First-principles data

formula & space group & case & method & remark & formation energy per atom [eV/atom] \\
\hline
trigonal ordered Zr$_{0.5}$Ti$_{0.5}$MoMgC & P3m1 & 2/2 SL & PET-OMat-S (machine-learned potential) & - & -0.2 \\
L10 PtV & - & - & LDA & - & -0.6 \\
rhombohedral PY$_5$ & R$\bar{3}$m & - & PBEsol & - & -0.5 \\
α-IrV & Cmmm & - & PBEsol & - & -0.5 \\
orthorhombic ordered Zr$_{0.5}$Ti$_{0.5}$MnCo & Imm2 & 1/1 SL & WC & doubtful: it includes the strain energy of another functional's geometry & -0.3 \\
trigonal LuY & P$\bar{3}$m1 & 4/4 SL & HSE06 & - & 0.0 \\
trigonal AgAl$_2$AuS$_4$ & P3m1 & 2/2 SL & HSE06 & - & -0.7 \\
hexagonal CuGeNiSr & P6$_3$mc & - & PET-OMat-S (machine-learned potential) & - & -0.3 \\
tetragonal ordered Sr$_{0.5}$Ca$_{0.5}$RhO & P$\bar{4}$m2 & 1/1 SL & LAK & doubtful: it includes the strain energy of another functional's geometry & -1.4 \\
tetragonal MoRh & P4/mmm & - & SevenNet-l3i5 (machine-learned potential) & - & -0.2 \\
tetragonal NbRu$_2$Ti & P4/mmm & - & r2SCAN & - & -0.5 \\
trigonal ordered HfSnSSe$_{2.5}$Te$_{0.5}$ & P3m1 & 4/4 SL & LDA & doubtful: it includes the strain energy of another functional's geometry & -0.9 \\
Zr3Sn & P63/mmc & - & r2SCAN-L & doubtful: it includes the strain energy of another functional's geometry & -0.3 \\
TiTaMo4 & F-43m & - & TM & doubtful: it includes the strain energy of another functional's geometry & 0.0 \\
hexagonal Fe$_4$NiPt & P6/mmm & - & r2SCAN-L & doubtful: it includes the strain energy of another functional's geometry & 0.1 \\
trigonal Bi$_2$CuIn$_4$NiPd$_2$ & P3m1 & 2/2 SL & r2SCAN & - & -0.1 \\
monoclinic ordered Na$_2$Si$_{0.5}$Ge$_{0.5}$O$_3$ & Cm & 2/2 SL & MACE-MPA-0 (machine-learned potential) & - & -2.2 \\
orthorhombic AuCuGaGeLa & Imm2 & 1/1 SL & BLYP & doubtful: it includes the strain energy of another functional's geometry & -0.5 \\
trigonal ClH$_2$I$_3$Y$_2$ & P3m1 & - & r2SCAN+D3(BJ) & - & -1.7 \\
TaMn2B & Cmcm & - & PBEsol & - & -0.5 \\
orthorhombic ordered Ba$_{0.5}$Ca$_{0.5}$Mg$_2$Sb$_2$ & Cmmm & 1/1 SL & r2SCAN & - & -0.8 \\
hexagonal As$_2$BaZr & P6$_3$/mmc & - & SevenNet-0 (machine-learned potential) & - & -1.1 \\
orthorhombic CoMoTaTi & Imm2 & - & r2SCAN & doubtful & -0.1 \\
tetragonal Ir$_3$La$_2$NiP$_4$ & P$\bar{4}$m2 & - & r2SCAN & - & -1.1 \\
orthorhombic PdPtV & Pmmm & 1/1 SL & PET-MAD-S 1.6 (machine-learned potential) & - & -0.4 \\
MnVFeSi & I-4m2 & 3 + 3 superlattice & rMS-RPBEl & doubtful: it includes the strain energy of another functional's geometry & -0.3 \\
rhombohedral NbSe$_4$V & R3m & 2/2 SL & r2SCAN+D3(BJ) & - & -0.9 \\
orthorhombic AlCoNiYZr & Pmm2 & 2/2 SL & PET-OMat-S (machine-learned potential) & - & -0.5 \\
orthorhombic Co$_3$Ni$_3$Pt$_2$ & Pmmn & 2/2 SL & r2SCAN & - & -0.1 \\
trigonal CrMoP$_2$ & P$\bar{3}$m1 & 1/1 SL & RPA@r2SCAN & - & -0.6 \\
hexagonal AlTe (aluminum monotelluride) & P6$_3$/mmc & - & r2SCAN & - & -0.2 \\
hexagonal NbSe (niobium monoselenide) & P$\bar{6}$m2 & - & SOGGA & - & -0.7 \\